DFT results

r2SCAN-D4/SMD//B3LYP-D4 run on aqueous-phase hydrolysis of the Si-N linkage by H3O⁺ in the Si(NH2)3-NHBH2 cluster representing SiBN, microsolvated by 3 extra waters, 1 mol/L etchant, associative route, not the most favorable path found (remark: this method missed its lab check; ωB97M-V's Si-N barriers are far below those from measured etch rates) finished: overall free-energy barrier ΔG‡ (25 °C, largest climb from the reactants or any earlier minimum) = 119.9 kJ mol⁻¹